formula, space group, system, method, remark, result
BaLaZn2Ge2, "P-3m1, #164", cell parameters taken from BaLaZn2Si2, DFT-PBEsol, -, "density of states within about 0.2 eV of the Fermi level 0.612 states/eV per atom; Drude plasma energy (mean over directions) 2.747 eV; Drude plasma energy (in the basal plane) 3.163 eV; Drude plasma energy (along c) 1.623 eV; resistivity times mean free path, ρλ (mean over directions) 22.23 10⁻¹⁶ Ω m²; resistivity times mean free path, ρλ (in the basal plane) 17.57 10⁻¹⁶ Ω m²"
V2Ir3Ga, "P4/mmm, #123", -, r2SCAN+SOC, -, density of states within about 0.2 eV of the Fermi level 0.798 states/eV per atom
RuPtRhAl3, Amm2, -, BEEF-vdW, -, density of states within about 0.2 eV of the Fermi level 0.401 states/eV per atom
In2AlAs3, "P-3m1, #164", -, WC, doubtful, density of states within about 0.2 eV of the Fermi level 0.489 states/eV per atom
Ag2ZnSn, "I-4m2, #119", -, r2SCAN+D3(BJ), -, density of states within about 0.2 eV of the Fermi level 0.326 states/eV per atom; mean Fermi velocity 10.84 10⁵ m/s
CaAg2In, "Fm-3m, #225", -, TPSS, -, density of states within about 0.2 eV of the Fermi level 0.432 states/eV per atom; mean Fermi velocity 8.118 10⁵ m/s
MgHfZrAg, P4mm, -, DFT-PBEsol, -, density of states within about 0.2 eV of the Fermi level 0.548 states/eV per atom; mean Fermi velocity 4.053 10⁵ m/s; shear modulus (Hill average) 40.35 GPa; Young's modulus (Hill average) 104.1 GPa; elastic constant C11 138.7 GPa; elastic constant C12 33.19 GPa
Ca2ZnGa3Al4, "P-4m2, #115", -, r2SCAN+SOC, -, density of states within about 0.2 eV of the Fermi level 0.172 states/eV per atom
ZrNiCuSi2, "I-4m2, #119", -1.2% [100] uniaxial strain, DFT-r2SCAN, -, "density of states within about 0.2 eV of the Fermi level 0.265 states/eV per atom; energy relative to the unstrained cell 1.268 meV/atom; uniaxial stress, positive in tension -2.409 GPa"
PtTe, R-3m, -, vdW-DF3-opt1, -, density of states within about 0.2 eV of the Fermi level 0.470 states/eV per atom; mean Fermi velocity 7.901 10⁵ m/s
AuAg2Zn, "P4/mmm, #123", -, r2SCAN+SOC, -, density of states within about 0.2 eV of the Fermi level 0.273 states/eV per atom; mean Fermi velocity 11.17 10⁵ m/s
Be5Sc, P6/mmm, -, WC+SOC, -, density of states within about 0.2 eV of the Fermi level 0.286 states/eV per atom
V2Au, "C2/m, #12", -2.4% [001] uniaxial strain, DFT-PBEsol, -, "density of states within about 0.2 eV of the Fermi level 1.000 states/eV per atom; energy relative to the unstrained cell 2.605 meV/atom; uniaxial stress, positive in tension -2.372 GPa"
MnIrCoGe, "F-43m, #216", at p = 3 GPa, DFT-r2SCAN, -, density of states within about 0.2 eV of the Fermi level 0.247 states/eV per atom; mean Fermi velocity 6.303 10⁵ m/s; spin polarisation near the Fermi level 85.35 %; largest spin moment on one atom 3.524 μB
CuAl4, "P-6m2, #187", -, DFT-r2SCAN, -, density of states within about 0.2 eV of the Fermi level 0.390 states/eV per atom
Cr3W5, "Im-3m, #229", -, rMS-RPBEl, -, density of states within about 0.2 eV of the Fermi level 0.488 states/eV per atom
Ta2MoPt, "Fm-3m, #225", -, DFT-HSE06, -, density of states within about 0.2 eV of the Fermi level 0.826 states/eV per atom; mean Fermi velocity 4.371 10⁵ m/s
Si5C, "P3m1, #156", cell parameters taken from Ge5C, DFT-PBEsol, -, density of states within about 0.2 eV of the Fermi level 0.070 states/eV per atom
TiAgAl2, P-6m2, -, DFT-HSE06, -, density of states within about 0.2 eV of the Fermi level 0.367 states/eV per atom; mean Fermi velocity 4.762 10⁵ m/s
Sr2CuZn, R3m, +1.2% uniaxial strain along [11-20], HSEsol, -, density of states within about 0.2 eV of the Fermi level 0.573 states/eV per atom; mean Fermi velocity 5.964 10⁵ m/s
AgCuSn, "Imm2, #44", -, DFT-PBEsol, -, "density of states within about 0.2 eV of the Fermi level 0.305 states/eV per atom; mean Fermi velocity 10.04 10⁵ m/s; shear modulus (Hill average) 17.11 GPa; Young's modulus (Hill average) 48.52 GPa; Drude plasma energy (mean over directions) 7.661 eV; resistivity times mean free path, ρλ (mean over directions) 9.974 10⁻¹⁶ Ω m²"
CaScNi2Al4, "Amm2, #38", -, DFT-HSE06, -, density of states within about 0.2 eV of the Fermi level 0.393 states/eV per atom
FeNi2Te4, "C2/m, #12", (001) plane strained biaxially by +1%, DFT (LDA), -, density of states within about 0.2 eV of the Fermi level 0.846 states/eV per atom
Tl4BiSb3, I4/mmm, -, v2-sregTM, -, density of states within about 0.2 eV of the Fermi level 0.532 states/eV per atom
Sc6Sn2C, "P-3m1, #164", -, DFT-r2SCAN, -, density of states within about 0.2 eV of the Fermi level 1.210 states/eV per atom
Co2NiAl, P4/mmm, -1% uniaxial strain along [110], r2SCAN+rVV10, -, density of states within about 0.2 eV of the Fermi level 0.646 states/eV per atom; mean Fermi velocity 2.592 10⁵ m/s; spin polarisation near the Fermi level -63.42 %; largest spin moment on one atom 1.659 μB
La2PtAl3, "R-3m, #166", at p = 2 GPa, r2SCAN-L, -, density of states within about 0.2 eV of the Fermi level 0.523 states/eV per atom
TiCr5, "C2/m, #12", (010) plane strained biaxially by -2.4%, WC, -, "density of states within about 0.2 eV of the Fermi level 0.648 states/eV per atom; energy relative to the unstrained cell 15.25 meV/atom; mean in-plane stress, positive in tension -8.910 GPa"
HfZrPt2Ga4, "Amm2, #38", at p = 16 GPa, r2SCAN-L, -, density of states within about 0.2 eV of the Fermi level 0.332 states/eV per atom
InSc, P4/mmm, -, DFT-PBEsol, -, "density of states within about 0.2 eV of the Fermi level 0.986 states/eV per atom; Drude plasma energy (mean over directions) 3.769 eV; Drude plasma energy (in the basal plane) 3.787 eV; Drude plasma energy (along c) 3.733 eV; resistivity times mean free path, ρλ (mean over directions) 14.48 10⁻¹⁶ Ω m²; resistivity times mean free path, ρλ (in the basal plane) 14.85 10⁻¹⁶ Ω m²"
YNi4Si, "Cmmm, #65", -, GAM, -, density of states within about 0.2 eV of the Fermi level 0.630 states/eV per atom
MnSi4, Im-3m, -, DFT-PBEsol, -, density of states within about 0.2 eV of the Fermi level 0.693 states/eV per atom; spin polarisation near the Fermi level -24.01 %; largest spin moment on one atom 0.872 μB